[DFT-r2SCAN] Mn-Ru-Al compound MnRu2Al3 in P-3m1, (0001) surface plane: surface energy σ = 2.10 J/m^2
[DFT-r2SCAN] Al4Ge3 in P-4m2: mean atomic volume = 19.2 Å³/atom
[DFT-r2SCAN] potassium ruthenium oxide K3RuO3 in P4_2/mnm: maximum local magnetic moment = 1.55 Bohr magnetons, saturation magnetization = 0.00 T, FM stabilisation energy against the most favourable competing order = -63 meV per magnetic atom
[DFT-r2SCAN] CaAg2HfO4 in C2/m: mean atomic volume = 15.4 Å³/atom
[DFT-HSE06] BeCN2 in Pna21: theoretical Eg (direct) = 7.17 eV
[DFT-r2SCAN] gallium selenide Ga6Se in P-3m1: mean atomic volume = 21.2 Å³/atom
[DFT-r2SCAN] Mg-Ta-Mn compound MgTa2Mn in P4/mmm: calculated density = 10.40 g/cm^3, formation energy ΔEcp relative to the most competing phases = 274 meV/atom, energy of cohesion = 5.01 eV per atom, electronic density of states at the Fermi level N(EF) = 0.60 per eV per atom
[r2SCAN+U] lithium manganese fluoride LiMnF4 in I4_1md: energy of the lowest non-altermagnetic order relative to the lowest altermagnetic order = -7.2 meV per magnetic atom